Computed values

amorphous oxide with a metal composition of In:Ga:Zn = 5:1:6, O atom (bonded to 1 In and 3 Zn; 3.23 Å from the defect) at an O vacancy (charge 0; the missing O was bonded to 2 In and 1 Ga; nearest metals Ga at 1.5 Å, In at 1.8 Å, Zn at 3.2 Å, In at 3.3 Å and Zn at 3.4 Å); DFT (r2SCAN) (remark: such values missed their lab check; a learned potential made the glass; includes a lasting rearrangement of the glass); quadrupole coupling C_Q of ¹⁷O: 2.81 MHz; field-gradient asymmetry η: 0.13
a 5-atom Zn cluster on bare AlN(10-10), unreacted with the surface; rev-vdW-DF2 (remark: the same calculation in r2SCAN+rVV10 missed its lab check); energy of the heaped or upright form less the flat-lying form: 0.35 eV
gas-phase dissociative electron attachment e⁻ + PhEt → CH2Ph + CH3⁻, parent molecule: ethylbenzene; CCSD(T)//ωB97X-D3(BJ) (remark: not checked against measurements); thermochemical threshold energy at 0 K: 3.26 eV
ZnInGaO4 [R3m], Mn on Zn's site; DFT (r2SCAN); unpaired electrons (charge +3): 2; unpaired electrons (charge +2): 3; unpaired electrons (charge +1): 4; unpaired electrons (charge 0): 5; local moment on the Mn atom (charge +3, in its PAW sphere): 1.92 μB; local moment on the Mn atom (charge +2, in its PAW sphere): 2.81 μB
HI adsorbed on bare W(110), coverage 0.88 per nm², intact; r²SCAN+rVV10 (remark: at best metastable, as a reacted form is lower in r2SCAN+rVV10); net Bader charge on the adsorbate: -0.07 e; work function change on adsorption: -0.59 eV
BaSnO3 (perovskite), (001) film at +1% biaxial strain, space group Fmmm, pseudocubic axes a ≤ b; DFT-PBEsol (remark: the same calculation in r2SCAN+rVV10 missed its lab check; its symmetry isn't settled; r2SCAN+rVV10 missed a lab check of how strain shifts anatase's soft mode); soft-mode frequency along a: 124 cm-1; soft-mode frequency along b: 121 cm-1; soft-mode frequency along c: 121 cm-1
gas-phase dissociative ionization e⁻ + SrCp → Sr + Cp⁺ + 2 e⁻; r²SCAN-D4//ωB97X-D3(BJ) (remark: not checked against measurements); thermochemical threshold energy at 0 K: 11.40 eV
transition state in the aqueous cleavage of the Ge-Si bond of GeH2(SiH3)-SiH3 (a cluster model of SiGe) by HF2⁻, 3 further explicit waters, etchant at 1 mol/L, direct path with no adduct; at this point: Ge-F forms, Ge-Si breaks and H transfer; ωB97M-V/SMD//B3LYP-D4; Ge-Si Wiberg bond order (bond to the leaving group): 0.17; intrinsic atomic orbital charge on the central Ge: 0.62 e; intrinsic atomic orbital charge on the leaving Si: -0.04 e; Ge-F Wiberg bond order (forming bond): 0.49
the reaction SiH3Cl* → SiH3* + Cl* on Ni/Si-terminated NiSi(111); harmonic transition-state theory on RPBE//rev-vdW-DF2 (remark: a lower path, on which other bonds change too, may exist; the reactant is unbound in this method, so this means little); log10 of the forward rate constant in s⁻¹ (200 °C): 5.5; log10 of the forward rate constant in s⁻¹ (300 °C): 6.6; log10 of the forward rate constant in s⁻¹ (400 °C): 7.4
rearranged form of amorphous SiO2 with F, one impact of a neutral 25 eV Ar atom, incident along the normal, aimed at a point 0.1 Å from the middle of the widest gap between the top atoms, on a line that passes 1.84 Å from F 0.5 Å below the top and 1.56 Å from O 1.2 Å below the top, slab at 0 K, depths below the host's highest atom, negative above it; r²SCAN molecular dynamics (remark: the total energy wasn't well conserved; one trajectory, not a mean; a learned potential made the glass); gain in potential energy (at 482.4 fs): 9.60 eV; gain in potential energy (at 524.4 fs): 8.90 eV
gas-phase reaction Ru(Me-amd)2(CO)2 → Ru(Me-amd)2(CO) + CO, Me-amd: N,N'-dimethylacetamidinate; a collision-limit estimate on ωB97M(2)//PBE0-D3(BJ) with Lindemann falloff (remark: not checked against measurements); log10 of an upper bound on the rate constant in s⁻¹ (300 °C, in 100 Pa of N2): 2.5
4H-SiC [P63mc], He migration by the interstitial mechanism, path: the lowest for long-range travel within one plane, charge 0; DFT (r2SCAN) (remark: a rival form or path lies close; not checked against measurements); migration volume (positive if pressure raises the barrier): 2.2 Å³; slope of the migration barrier with tensile biaxial strain in the (001) plane: -8 meV/%; slope of the migration barrier with tensile strain under uniaxial stress along [100] (minimum over orientations): -58 meV/%; slope of the migration barrier with tensile strain under uniaxial stress along [100] (maximum over orientations): 24 meV/%
amorphous oxide with a metal composition of In:Ga:Zn = 1:3:2, In atom (bonded to 5 O; 3.98 Å from the defect) at an O vacancy holding two H (charge +2; as one H on metal and a hydroxyl; the missing O was bonded to 2 In, 1 Ga and 1 Zn; nearest metals Ga at 1.7 Å, In at 2.2 Å, Zn at 2.6 Å, In at 2.7 Å and Ga at 3.7 Å); LAK on r²SCAN geometries (remark: such values missed their lab check, which had only other elements; a learned potential made the glass); quadrupole coupling C_Q of ¹¹⁵In: -91 MHz
solid LaCl3 [P63/m], etch reaction LaCl3(s) + 3 CH4(g) → La(CH3)3(g) + 3 HCl(g); HSE06-D3(BJ)//r²SCAN+rVV10 (remark: only r2SCAN+rVV10 has a lab check's verdict); overall reaction energy per atom removed: 11.90 eV
amorphous oxide with a metal composition of In:Ga:Zn = 4:2:3, O atom (bonded to 3 In and 1 Ga at 1.88 to 2.24 Å), pristine, quenched model 5; HSE06 on r²SCAN geometries (remark: such values missed their lab check; a learned potential made the glass; the sign means little, as η is near 1); quadrupole coupling C_Q of ¹⁷O: -0.91 MHz
the gas-phase reaction CH3CHCCCH2 → CH2CHCCCH2 + H; r²SCAN-D4//PBE0-D3(BJ); reaction enthalpy at 298 K: 307.0 kJ/mol